Calculated properties

r2SCAN ΔSCF on r2SCAN+rVV10 geometries run on clean Ge(100)-p(2×2) with buckled dimers, surface Ge atom (bonded to 3 Ge, and to Si of the adsorbate; 0.4 Å below the adsorbate-free surface's top heavy atom) beside intact adsorbed Si2Cl6, coverage 0.78 per nm² (remark: its lab check passed, but had no case like this; a 3p hole stands in for the 3d one; at best metastable, as a reacted form is lower) finished: core-level Ge 3d5/2 binding energy (from the vacuum level of the adsorbate-free surface, calibrated to one measured line) = 33.82 eV, core-level Ge 3d5/2 binding-energy shift (relative to the substrate's own line) = 0.02 eV, initial-state part of the Ge 3d5/2 shift (relative to the substrate's own line) = -0.02 eV, final-state (screening) part of the Ge 3d5/2 shift (relative to the substrate's own line) = 0.04 eV